Q: What does r2SCAN+U give for Cs$_2$NiO$_2$ (#139)?
A: The calculated density is 4.50 g cm⁻³ and the decomposition energy (negative if stable) is -33 meV atom⁻¹.

Task: estimate the r2SCAN+U result for the (100) surface of Li2Mn2Si2O7 (Ama2).
Answer: VBM depth below vacuum 4.8 eV

Task: estimate the r2SCAN+rVV10 result for the (001) surface of Mg2CdZn2Se5 (I-4m2).
Answer: surface formation energy 0.6 J/m²

Task: estimate the DFT-r2SCAN result for the (101) facet of NbReSi (#62).
Answer: electron work function 4.4 eV

Task: estimate the RPBE result for the (114) facet of ZrAl3-type Pd$_3$In.
Answer: E$_{ads}$(H) from RPBE -0.42 eV

Task: estimate the BEEF-vdW, on RPBE's structures result for the (111) facet of Cu3Au-type PdCu$_3$.
Answer: adsorption energy ΔE_S calculated with the BEEF-vdW functional -1.26 eV

Q: What does r2SCAN+rVV10 give for olivine-type NaGdGeO$_4$?
A: The calculated density is 5.34 g cm⁻³, the decomposition energy (negative if stable) is -23 meV atom⁻¹ and the cohesive energy is 5.66 eV per atom.

Q: What does DFT-r2SCAN give for the (010) facet of NiCu$_4$Al$_5$ (#12) (spin-restricted)?
A: The surface formation energy is 1.6 J/m².